Simulation summary

1. Ge_2Si≡Ge• defect near the interface of SiO2 on unstrained Si0.25Ge0.75(001), 0.5 Å into the Si0.25Ge0.75 from interface 2, total charge 0, reaction: Ge• + NH3 → Ge-NH2 + H: r2SCAN + harmonic transition-state theory (remark: one path at one site in one model; the bonds that change differ from those named; the released atom ends up bonded, not free; the reactants have a lower arrangement; only H's modes are counted; no tunnelling; not checked against measurements) kinetic isotope effect on the forward rate, hydrogen over deuterium (at 125 °C) 5.8, kinetic isotope effect on the forward rate, hydrogen over deuterium (at 400 °C) 2.8
2. Ge dangling bond backed by two O and one Ge near the GeO2/Ge(001) interface (model 2), 1.1 Å into the amorphous GeO2 from interface 1, total charge 0, reaction: Ge-H + H2O → Ge-OH + H2: r2SCAN + harmonic transition-state theory (remark: one path at one site in one model; an end point may not be fully relaxed; only H's modes are counted; no tunnelling; not checked against measurements) kinetic isotope effect on the forward rate, hydrogen over deuterium (at 125 °C) 5.0, kinetic isotope effect on the forward rate, hydrogen over deuterium (at 400 °C) 2.8, kinetic isotope effect on the reverse rate, hydrogen over deuterium (at 125 °C) 2.8, kinetic isotope effect on the reverse rate, hydrogen over deuterium (at 400 °C) 2.3
3. a Si dangling bond (backed by three O) near the interface of SiO2 on Si0.75Ge0.25(110) strained to Si, 4.3 Å into the amorphous SiO2 from interface 2, total charge 0, reaction: Si-H + HF → Si-F + H2: r2SCAN + harmonic transition-state theory (remark: one path at one site in one model; only H's modes are counted; no tunnelling; not checked against measurements) kinetic isotope effect on the forward rate, hydrogen over deuterium (at 125 °C) 3.2, kinetic isotope effect on the forward rate, hydrogen over deuterium (at 400 °C) 2.2
4. Ge dangling bond with mixed back-bonding (two Si, one Ge) near SiO2-covered relaxed Si0.5Ge0.5(001), 0.5 Å into the Si0.5Ge0.5 from interface 2, total charge 0, reaction: Ge-H + H′2 → Ge-H′ + HH′: r2SCAN + harmonic transition-state theory (remark: one path at one site in one model; only H's modes are counted; no tunnelling; the same calculation in HSE06 missed its lab check) kinetic isotope effect on the forward rate, hydrogen over deuterium (at 125 °C) 2.5, kinetic isotope effect on the forward rate, hydrogen over deuterium (at 400 °C) 2.2, kinetic isotope effect on the reverse rate, hydrogen over deuterium (at 125 °C) 2.5, kinetic isotope effect on the reverse rate, hydrogen over deuterium (at 400 °C) 2.2
5. 2Al+1Ga-backed N dangling-bond trap near SiO2 on polar-face Al0.25Ga0.75N, 0.8 Å into the Al0.25Ga0.75N from interface 2, the N face, (000-1), of Al0.25Ga0.75N against SiO2, total charge 0, reaction: N-H → bare N + H on a nearby anion: r2SCAN + harmonic transition-state theory (remark: one path at one site in one model; only H's modes are counted, with one too many at the saddle; no tunnelling; not checked against measurements) kinetic isotope effect on the forward rate, hydrogen over deuterium (at 125 °C) 1.6, kinetic isotope effect on the forward rate, hydrogen over deuterium (at 400 °C) 1.3